Simulation summary

DFT (r2SCAN) run on Li₁₁Co₂N₇ in P1, No. 1 finished: formation energy = -0.4 eV per atom
r²SCAN+rVV10 run on RbTlSbF₅ in Cm, No. 8 finished: volume = 18 Å³ per atom
DFT (r2SCAN) run on Mn4InAl3 in Pmmm finished: volume = 15 Å³ per atom
DFT (PBE) run on ThUHg₆ in P4/mmm, No. 123 finished: largest atomic moment = 2.78 μB, magnetisation = 0.00 T, size of the spin polarisation at Fermi level = 0.0 %, lead of parallel spins over the best other order = 0.0 meV per magnetic atom
DFT (r2SCAN) run on TiTa₄C₅ in I4/mmm, No. 139 finished: density = 12.62 g/cm³, energy above competing phases = 13 meV/atom, cohesive energy = 8.24 eV/atom, states at Fermi level = 0.30 per eV per atom
r²SCAN+rVV10 run on barium hexafluoroplumbate(IV) in R-3, No. 148 finished: net magnetic moment = 0.0 μB per atom
a study of an altermagnet's splitting in HSE06 (with r²SCAN+U's k-mesh correction) run on KNiO₂ in Ima2, No. 46 finished: mean altermagnetic splitting in HSE06 = 0.051 eV
DFT (r2SCAN) run on (111)-oriented ZrCu₂Cd surface in Fm-3m, No. 225 finished: work function = 4.4 eV